Simulation summary

crystal, space group, system, theory, remark, result
HF adsorbed on α-cristobalite SiO₂(101) with 4.9 OCH₃ per nm², -, molecularly adsorbed at 0.61 per nm², RPA@PBEsol//r²SCAN+rVV10, not checked against measurements, adsorption energy (negative if bound) -0.43 eV
beta-Si₃N₄, P6₃/m, "nitrogen-site selenium, N site, CN = 3 (Si), d_avg = 1.73 Å, M = 0 μB (q = +1), 1 μB (q = 0), metastable at q = +1", HSE06, one charge is never the lowest (negative U), "configuration coordinate displacement ΔQ for the +1/0 transition 5.08 amu^½ Å; largest atom displacement on changing charge state, +1/0 0.80 Å"